| compound | space group | method | enthalpy of formation [eV atom⁻¹] |
|---|---|---|---|
| OsB2 | P63/mmc | PET-OMAD-S (machine-learned potential) | -0.2 |